r2SCAN+rVV10 gives Y6ZrN6F2 (#166) a net magnetization of 0.00 μ_B/atom.
r²SCAN predicts that CaCu2O2 (#141) has a D_calc of 5.07 g/cc, an E_hull (compound itself excluded from the hull) of 71 meV per atom and an energy of cohesion of 4.65 eV atom⁻¹.